## iridium(IV) oxide (IrO2) (#136), sulfur trapped by the iridium vacancy
RPBE on rescaled r2SCAN geometries results
remark: not checked against measurements
log10 of the vacancy-to-host-atom ratio at which half of the sulfur is trapped at 100 °C: -55.8
log10 of the vacancy-to-host-atom ratio at which half of the sulfur is trapped at 400 °C: -31.3
log10 of the vacancy-to-host-atom ratio at which half of the sulfur is trapped at 800 °C: -19.9